Simulation summary

When the etch reaction ZrO2(s) + 4 Hacac(g) → Zr(acac)4(g) + 2 H2O(g) of bulk ZrO2 [P21/c] is calculated with rev-vdW-DF2//r2SCAN+rVV10 (remark: only r2SCAN+rVV10 has a lab check's verdict), the overall reaction energy per atom removed is 0.05 eV.
We ran r2SCAN+rVV10 on the reaction Hf* + 4 F* + 4 SiCl4(g) → HfCl4(g) + 4 SiFCl3(g) at the added Hf atom (originally bonded to 6 F) on HfF4(100) + 1 HfF4 unit (cell area 1.52 nm²) (remark: this method missed its lab check on which materials etch) and found that its overall reaction energy per atom removed is 0.71 eV.
When the reaction Al* + 3 F* + Zn(C2H5)2(g) → Al vacancy + AlF2(C2H5)(g) + ZnF(C2H5)(g) at a top Al atom (originally bonded to 3 O and 3 F) on fluorinated α-Al2O3(0001), with 15.3 F per nm² (1.37 nm² cell) is calculated with r2SCAN+rVV10 (remark: this method missed its lab check on which materials etch), the overall reaction energy per atom removed is 5.41 eV.
When the etch reaction AgCl(s) + NH3(g) → AgCl(NH3)(g) of crystalline AgCl [Fm-3m] is calculated with ωB97M-V//r2SCAN+rVV10 (remark: only r2SCAN+rVV10 has a lab check's verdict), the overall reaction energy per atom removed is 1.06 eV.
When the reaction Hf* + 4 F* + 3 SiBr4(g) → Hf vacancy + HfFBr3(g) + 3 SiFBr3(g) at a top Hf atom (originally bonded to 6 F) on amorphous HfF4 (1.39 nm² cell) is calculated with RPBE//r2SCAN+rVV10 (remark: r2SCAN+rVV10 missed its lab check on which materials etch; one site of one small amorphous model), the overall reaction energy per atom removed is 0.03 eV.
We ran HSE06-D3(BJ)//r2SCAN+rVV10 on the reaction Mg* + 2 Cl* + N2H4(g) → Mg vacancy + MgCl2(N2H4)(g) at a top Mg atom (originally bonded to 5 Cl) on MgCl2(10-14) surface (cell area 1.56 nm²) (remark: not checked against measurements) and found that its overall reaction energy per atom removed is 2.12 eV.
We ran rev-vdW-DF2//r2SCAN+rVV10 on the etch reaction 1/2 In2O3(s) + 3 HCl(g) + en(g) → InCl3(en)(g) + 1.5 H2O(g) (en = ethylenediamine) of bulk In2O3 [Ia-3] (remark: only r2SCAN+rVV10 has a lab check's verdict; the last uptake includes an O atom's return to its site) and found that its overall reaction energy per atom removed is -2.03 eV.
We ran HSE06-D3(BJ)//r2SCAN+rVV10 on the reaction Zn* + 2 CF3COOH(g) → Zn vacancy holding 2 H + Zn(CF3COO)2(g) at a top Zn atom (originally bonded to 3 O) on adsorbate-free wurtzite ZnO(10-10) (cell area 1.34 nm²) (remark: r2SCAN+rVV10 missed its lab check on which materials etch) and found that its overall reaction energy per atom removed is -0.19 eV.
We ran HSE06-D3(BJ)//r2SCAN+rVV10 on the etch reaction AlF3(s) + PMe3(g) → AlF3(PMe3)(g) of bulk AlF3 [R-3c] (remark: only r2SCAN+rVV10 has a lab check's verdict) and found that its overall reaction energy per atom removed is 1.47 eV.
When the reaction Mg* + 2 F* + HI(g) → Mg vacancy + MgFI(g) + HF(g) at a top Mg atom (originally bonded to 5 F) on MgF2(110) surface (cell area 1.58 nm²) is calculated with ωB97M-V//r2SCAN+rVV10 (remark: r2SCAN+rVV10 missed its lab check on which materials etch), the overall reaction energy per atom removed is 5.67 eV.
When the reaction Sc* + 3 F* + HNMe2(g) → Sc vacancy + ScF2(NMe2)(g) + HF(g) at a top Sc atom (originally bonded to 5 F) on ScF3(100) at its fivefold site (1.62 nm² cell) is calculated with ωB97M-V//r2SCAN+rVV10 (remark: r2SCAN+rVV10 missed its lab check on which materials etch; the vacancy's form may be peculiar to r2SCAN+rVV10), the overall reaction energy per atom removed is 6.70 eV.
We ran ωB97M-V//r2SCAN+rVV10 on the etch reaction LaF3(s) + Hhfac(g) → LaF2(hfac)(g) + HF(g) of crystalline LaF3 [P-3c1] (remark: only r2SCAN+rVV10 has a lab check's verdict) and found that its overall reaction energy per atom removed is 4.12 eV.
We ran ωB97M-V//r2SCAN+rVV10 on the etch reaction 1/2 Ga2O3(s) + 3 CF3COOH(g) → Ga(CF3COO)3(g) + 1.5 H2O(g) of bulk Ga2O3 [C2/m] (remark: only r2SCAN+rVV10 has a lab check's verdict) and found that its overall reaction energy per atom removed is 0.77 eV.
We ran rev-vdW-DF2//r2SCAN+rVV10 on the etch reaction LiF(s) + H(Me2amd)(g) → Li(Me2amd)(g) + HF(g) (Me2amd = N,N'-dimethylacetamidinate) of crystalline LiF [Fm-3m] (remark: only r2SCAN+rVV10 has a lab check's verdict) and found that its overall reaction energy per atom removed is 3.20 eV.
When the etch reaction ZrF4(s) + 2 Hdmae(g) → ZrF2(dmae)2(g) + 2 HF(g) (dmae = 2-dimethylaminoethoxide) of crystalline ZrF4 [C2/c] is calculated with HSE06-D3(BJ)//r2SCAN+rVV10 (remark: only r2SCAN+rVV10 has a lab check's verdict), the overall reaction energy per atom removed is 2.08 eV.
We ran ωB97M-V//r2SCAN+rVV10 on the etch reaction MnCl2(s) + 2 Hhfac(g) → Mn(hfac)2(g) + 2 HCl(g) of crystalline MnCl2 [R-3m] (remark: only r2SCAN+rVV10 has a lab check's verdict) and found that its overall reaction energy per atom removed is 1.92 eV.
When the reaction Zn* + 2 F* + HI(g) → Zn vacancy + ZnFI(g) + HF(g) at a top Zn atom (originally bonded to 5 F) on ZnF2(110) surface (cell area 1.65 nm²) is calculated with ωB97M-V//r2SCAN+rVV10 (remark: r2SCAN+rVV10 missed its lab check on which materials etch), the overall reaction energy per atom removed is 2.89 eV.
When the reaction Hf* + 4 Cl* + 2 PMe3(g) → Hf vacancy + HfCl4(PMe3)2(g) at a top Hf atom (originally bonded to 4 O and 3 Cl) on chlorinated monoclinic HfO2(-111), with 9.2 Cl per nm² (1.31 nm² cell) is calculated with r2SCAN+rVV10 (remark: not checked against measurements; includes the strain of a crowded layer; may include a rearrangement of the surface), the overall reaction energy per atom removed is -0.58 eV.
We ran ωB97M-V//r2SCAN+rVV10 on the reaction Sn* + 4 F* + 2 Hhfac(g) → Sn vacancy + SnF2(hfac)2(g) + 2 HF(g) at a top Sn atom (originally bonded to 5 O and 1 F) on fluorinated rutile SnO2(110), with 9.3 F per nm² (1.29 nm² cell) (remark: r2SCAN+rVV10 missed its lab check on which materials etch; sensitive to the slab's thickness) and found that its overall reaction energy per atom removed is 5.19 eV.
We ran RPBE//r2SCAN+rVV10 on the etch reaction 1/2 Y2O3(s) + 3 HCl(g) + PMe3(g) → YCl3(PMe3)(g) + 1.5 H2O(g) of crystalline Y2O3 [Ia-3] (remark: only r2SCAN+rVV10 has a lab check's verdict) and found that its overall reaction energy per atom removed is -0.90 eV.
When the reaction Ga* + 3 F* + 2 Hacac(g) → Ga vacancy + GaF(acac)2(g) + 2 HF(g) at a top Ga atom (originally bonded to 5 F) on amorphous form of GaF3 (cell area 1.39 nm²) is calculated with rev-vdW-DF2//r2SCAN+rVV10 (remark: r2SCAN+rVV10 missed its lab check on which materials etch; one site of one small amorphous model), the overall reaction energy per atom removed is 1.62 eV.
We ran r2SCAN+rVV10 on the etch reaction CuCl2(s) + 2 Hhfac(g) → Cu(hfac)2(g) + 2 HCl(g) of crystalline CuCl2 [C2/m] and found that its overall reaction energy per atom removed is 1.31 eV.
We ran RPBE//r2SCAN+rVV10 on the etch reaction NiCl2(s) + iPrOH(g) → NiCl(OiPr)(g) + HCl(g) of crystalline NiCl2 [R-3m] (remark: only r2SCAN+rVV10 has a lab check's verdict) and found that its overall reaction energy per atom removed is 1.40 eV.